Computed values

compound & case & method & remark & bonded Ti–H distance [Å] & shortest Ti–Si bond length [Å] & largest bonded Ti–Si distance [Å] & Ti(surface)-C(adsorbate) bond distance [Å] & Ti(surface)-Al(adsorbate) bond distance [Å] \\
\hline
bare TiSi$_2$ (001) substrate (C54 phase) & surface Ti atom (bonded to H and 8 Si, and to C and Al of the adsorbate; 0.1 Å above the adsorbate-free surface's top heavy atom) beside intact adsorbed AlEt3, surface concentration Γ = 0.64 nm⁻² & r2SCAN+rVV10 & the thin slab distorts; the surface is metastable, as it has a lower form & 2.06 & 2.60 & 2.98 & 2.46 & 2.97 \\